Simulation summary

compound  system  method  remark  result
OH-terminated SiO2(101) (α-cristobalite, single silanols, 4.9 OH nm⁻²)  etch step (*NH)Si(CH3)3 + HCl(g) → *NH2 + SiCl(CH3)3(g) (HCl breaking the last Si-N back bond), computational cell spanning 1.63 nm² in the surface plane  r2SCAN+rVV10  the saddle covers only a later part of the step; charges from the smooth valence density  transition-state Bader charge q of the reacting nitrogen atom -1.66 e; transition-state Bader charge q of the reacting silicon atom 2.72 e; transition-state Bader charge q of the reacting chlorine atom -0.74 e; transition-state Bader charge q of the reacting hydrogen atom 0.50 e
bare tetragonal W2N(001), of the β-Mo2N type  etch step HF(g) → F (on 1 W) + H (on 1 N) (HF splitting its H-F bond, starting over W and N), simulation cell with a 1.46 nm² cross-section parallel to the surface  r2SCAN+rVV10  the surface is metastable, as it has a lower form  transition-state Bader charge of the reacting N atom -1.65 e; transition-state Bader charge of the reacting W atom 1.16 e; transition-state Bader charge of the reacting F atom -0.75 e; transition-state Bader charge of the reacting H atom 0.63 e
H-covered InN(000-1)  reaction Ga(CH3)3(g) + H* → Ga(CH3)2* + CH4(g) (exchange with a surface group; the molecule's C atom bonds to the surface group's H atom, and the rest of the molecule stays on the surface) at a surface N atom, H on three top atoms in four, 1.30 nm² cell  r2SCAN+rVV10  -  transition-state Bader charge of the reacting N atom -1.48 e; transition-state Bader charge of the reacting H atom 0.36 e; transition-state Bader charge of the reacting Ga atom 1.41 e; transition-state Bader charge of the reacting C atom -0.38 e